The (11-20) surface of SrMgZn in P-6m2 (7.2 Å film) was studied in HSE06 hybrid DFT, where its vacuum work function equals 2.98 eV.

Within r²SCAN+SOC, a (100)-oriented Ta3As surface in I-4, No. 82 (12.9 Å film) is found to have a vacuum work function of 3.69 eV.

Within SOGGA, a (0001) film of Mn2Ga2Si (about 10 Å thick (on the ordered crystal's own axes), with Pb for the outermost Ga) is found to have a vacuum work function of 3.95 eV.

Within vdW-DF2, a (11-20)-oriented Al2CuNi2 surface in P3m1, No. 156 (5.9 Å film) is found to have a vacuum work function of 4.48 eV.

a (100)-oriented PdRh2La2 surface in P4/mbm, No. 127 (3.7 Å film) was studied in r2SCAN meta-GGA, where its vacuum work function equals 2.75 eV.

Within DFT (PBEsol), a (10-10)-oriented InPd4Sc2Y surface in R-3m, No. 166 (4.0 Å film) is found to have a vacuum work function of 3.31 eV.

a (001)-oriented Ir2Zr surface in I41/amd, No. 141 (12.3 Å film) was studied in MGGAC, where its vacuum work function equals 4.68 eV.

a (10-11)-oriented Cr6ScGe6 surface in P6/mmm, No. 191 (7.6 Å film) was studied in DFT (PBEsol) (remark: doubtful: the cells may be in different spin or electronic states, so their differences needn't come from the stated change), where its vacuum work function equals 4.60 eV.